Computed values

At the RPBE//r2SCAN+rVV10 level, the reaction Hf* + 4 F* + 2 Zn(C2H5)2(g) → Hf vacancy + HfF2(C2H5)2(g) + 2 ZnF(C2H5)(g) at a top Hf atom (originally bonded to 5 F and 1 O) on amorphous HfO₂ with 6.7 F/nm² (1.19 nm² cell) (remark: r2SCAN+rVV10 missed its lab check on which materials etch; one patch of a glass that a learned potential made; the surface is metastable, as it has a lower form) shows an overall reaction energy, normalized per atom removed of 3.78 eV. According to ωB97M-V//r2SCAN+rVV10, the reaction Ti* + 4 F* + 3 Al(CH3)3(g) → Ti vacancy + TiF(CH3)3(g) + 3 AlF(CH3)2(g) at a top Ti atom (originally bonded to 4 O and 2 F) on fluorinated anatase TiO₂(101) surface bearing 10.3 F per nm² (1.16 nm² cell) (remark: r2SCAN+rVV10 missed its lab check on which materials etch) has an overall reaction energy, normalized per atom removed of 3.73 eV. At the HSE06-D3(BJ)//r2SCAN+rVV10 level, the reaction Hf* + 4 F* + SiCl4(g) → HfF3Cl(g) + SiFCl3(g) at the added Hf atom (originally bonded to 6 F) on HfF4(100) with one added HfF4 unit (1.52 nm² cell) (remark: r2SCAN+rVV10 missed its lab check on which materials etch) shows an overall reaction energy, normalized per atom removed of 1.38 eV. According to r2SCAN+rVV10, the reaction Zr* + 4 F* + 2 HNMe2(g) → Zr vacancy + ZrF2(NMe2)2(g) + 2 HF(g) at a top Zr atom (originally bonded to already come out onto the surface, 6.4 Å from its site, and has 6 F) on F-terminated m-ZrO₂(1̄11) (18.0 F nm⁻²) (in a rebuilt form of the surface, 1.33 nm² cell) (remark: this method missed its lab check on which materials etch; the surface has many rebuilt forms, and lower ones may exist; the surface is metastable, as it has a lower form) has an overall reaction energy, normalized per atom removed of 4.85 eV. According to rev-vdW-DF2//r2SCAN+rVV10, the reaction Ca* + 2 Hacac(g) → Ca vacancy holding 2 H + Ca(acac)2(g) at a top Ca atom (originally bonded to 5 O) on CaO (100) surface, no adsorbates (1.37 nm² cell) (remark: r2SCAN+rVV10 missed its lab check on which materials etch) has an overall reaction energy, normalized per atom removed of -0.45 eV. At the rev-vdW-DF2//r2SCAN+rVV10 level, the etch reaction MgCl2(s) + 2 HCOOH(g) → Mg(HCOO)2(g) + 2 HCl(g) of bulk MgCl2 [R-3m] (remark: only r2SCAN+rVV10 has a lab check's verdict) shows an overall reaction energy, normalized per atom removed of 1.97 eV. According to rev-vdW-DF2//r2SCAN+rVV10, the reaction Ni* + 2 HCOOH(g) → Ni vacancy holding 2 H + Ni(HCOO)2(g) at a top Ni atom (originally bonded to 5 O) on NiO (100) surface, no adsorbates (1.38 nm² cell) (remark: r2SCAN+rVV10 missed its lab check on which materials etch; another spin state is close in energy) has an overall reaction energy, normalized per atom removed of 0.85 eV. According to HSE06-D3(BJ)//r2SCAN+rVV10, the reaction Al* + 3 F* + CH3OH(g) → Al vacancy + AlF2(OCH3)(g) + HF(g) at a top Al atom (originally bonded to 2 O and 2 F) on amorphous Al₂O₃ with 7.2 F/nm² (1.11 nm² cell) (remark: r2SCAN+rVV10 missed its lab check on which materials etch; one patch of a glass that a learned potential made; the surface is metastable, as it has a lower form) has an overall reaction energy, normalized per atom removed of 3.67 eV.